[r²SCAN] HfTi5In4 (P4/mmm): rigidity modulus = 62.6 GPa, E = 156 GPa, Poisson coefficient = 0.24, D_calc = 7.49 g/cm3, bulk modulus under hydrostatic loading = 101 GPa, universal anisotropy index A^U = 0.60
[r²SCAN] Mn2Bi3 (R-3c): rigidity modulus = 15.1 GPa, E = 41.1 GPa, Poisson coefficient = 0.36, D_calc = 9.22 g/cm3, bulk modulus under hydrostatic loading = 48.5 GPa, universal anisotropy index A^U = 0.19
[r²SCAN] CuCrHfS4 (Imma): rigidity modulus = 42.1 GPa, E = 110 GPa, Poisson coefficient = 0.30, D_calc = 5.37 g/cm3, bulk modulus under hydrostatic loading = 91.5 GPa, universal anisotropy index A^U = 0.21
[r²SCAN] orthorhombic La2 Mg1 S5 Zn1 (Cmc2_1): rigidity modulus = 40.1 GPa, E = 102 GPa, Poisson coefficient = 0.28, D_calc = 4.53 g/cm3, bulk modulus under hydrostatic loading = 76.1 GPa, universal anisotropy index A^U = 0.13
[r²SCAN] YbMo6S8 (R-3): rigidity modulus = 32.0 GPa, E = 84.2 GPa, Poisson coefficient = 0.32, D_calc = 6.06 g/cm3, bulk modulus under hydrostatic loading = 72.4 GPa, universal anisotropy index A^U = 1.8
[r2SCAN+rVV10] ZrTeSe4 (P2/m): rigidity modulus = 20.4 GPa, E = 50.4 GPa, Poisson coefficient = 0.23, D_calc = 5.49 g/cm3, bulk modulus under hydrostatic loading = 25.9 GPa, universal anisotropy index A^U = 3.4
[r²SCAN] monoclinic C1 La2 N2 O4 Si1 (P2_1/c): rigidity modulus = 43.7 GPa, E = 114 GPa, Poisson coefficient = 0.30, D_calc = 5.06 g/cm3, bulk modulus under hydrostatic loading = 93.8 GPa, universal anisotropy index A^U = 0.63
[r²SCAN] hexagonal Ac1 Ag1 O2 (P6_3/mmc): rigidity modulus = 20.4 GPa, E = 57.0 GPa, Poisson coefficient = 0.39, D_calc = 7.18 g/cm3, bulk modulus under hydrostatic loading = 90.0 GPa, universal anisotropy index A^U = 5.3